Simulation summary

aqueous reaction SiF3-N(SiH3)2 + HF + CH3COOH (Si–N cleavage, silicon nitride cluster model), 1 M pre-complexed etchant, +3 explicit H2O, associative route by LC-ωPBE-D3(BJ)/SMD//B3LYP-D4 (remark: this method missed its lab check; the change with temperature is unreliable; ωB97M-V's Si-N barriers are far below those from measured etch rates) -> common logarithm of the transition-state theory (TST) rate per bond per second with 1 molar pre-associated etchant at 80 °C 6.9
Si–H bond cleavage in SiF3-H by HF in aqueous solution, microsolvated by 3 extra waters, 1 mol/L etchant, associative route by LC-ωPBE-D3(BJ)/SMD//B3LYP-D4 (remark: this method missed its lab check; the change with temperature is unreliable) -> common logarithm of the transition-state theory (TST) rate per bond per second in 1 molar etchant at 80 °C 4.3
the aqueous cleavage of the Si-O bond of SiF-O at a corner of the cube Si8O12, whose other corners bear H (a cluster model of SiO2) by water, 3 further explicit waters, in pure water, associative path by LC-ωPBE-D3(BJ)/SMD//B3LYP-D4 (remark: this method missed its lab check; the change with temperature is unreliable) -> per-bond log10 TST rate (rate in s⁻¹) in water alone at T = 80 °C 2.5, per-bond log10 TST rate (rate in s⁻¹) in water alone at T = 160 °C 2.8
HF2⁻-mediated Si–O bond scission in the SiO2 model cluster Si(OH)3-OSiH3 in water, no further explicit waters, etchant at 1 mol/L, associative path by PBE0-D3(BJ)/SMD//B3LYP-D4 (remark: this method missed its lab check; the change with temperature is unreliable; with so few waters the separated reactants lie too high, so the etchant seems too reactive) -> common logarithm of the transition-state theory (TST) rate per bond per second in 1 molar etchant at 80 °C 6.6